Q: What does transition-state theory on rev-vdW-DF2//r2SCAN+rVV10 (no better than guessing on published processes) give for the initial uptake of (2,4-dimethylpentadienyl)(ethylcyclopentadienyl)ruthenium with no inhibitor on pair of bare Ru(0001) and, as its reference, amorphous Al2O3 with 7.2 OH/nm² (precursor pressure of 10 Pa) (remark: this method missed its lab check on sticking probabilities; first steps on ideal surfaces, not a film's selectivity; one patch of a glass that a learned potential made; the slab has a lower form; this approach missed its lab check on selectivity; uptake on Ru(0001) may be too high)?
A: The base-10 logarithm of the uptake rate on Ru(0001) relative to Al2O3 at 150 °C is 9.9, the base-10 logarithm of the uptake rate on Ru(0001) relative to Al2O3 at 250 °C is 9.2 and the base-10 logarithm of the uptake rate on Ru(0001) relative to Al2O3 at 350 °C is 8.8.